Compound	System	Theory	Largest ∠Cl–W–O [deg]
gaseous WCl5(OEt)	name: pentachloro(ethoxo)tungsten	ωB97X-D3(BJ)	170